Simulation summary

Task: estimate the r2SCAN+rVV10 result for a vacuum-separated ZrO₂ (100) slab containing 6 cation planes and constructed from the non-centrosymmetric orthorhombic structure (space group Pca2_1) (polar axis c, 1×2 cell, bare, doped with 2 N for O and 1 O vacancy per 51 Å² cell, dopants in the outermost cation layer) (remark: not checked against measurements; the doped film is only metastable).
Answer: mean number of cations bound to N 4, mean nitrogen bond length ⟨d⟩ 2.155 Å, average q_Bader(N) -1.67 e, nearest-neighbor N–N distance 2.75 Å, min. V_O–N spacing 2.95 Å and mean Δ(bond vector) far from dopants 0.01 Å

Q: What does r2SCAN+rVV10 give for a substrate-free Hf₀.₅Zr₀.₅O₂ film 6 cation layers thick, cut parallel to the (1̄11) plane of the monoclinic P21/c crystal (Hf and Zr in alternate planes, bare, doped with 2 N for O and 1 O vacancy per 44 Å² cell, dopants in the middle layers) (remark: not checked against measurements)?
A: The mean number of cations bound to N is 4, the mean nitrogen bond length ⟨d⟩ is 2.130 Å, the average q_Bader(N) is -1.69 e, the shortest distance from O vacancy to N is 2.24 Å, the nearest-neighbor N–N distance is 3.70 Å and the mean Δ(bond vector) far from dopants is 0.04 Å.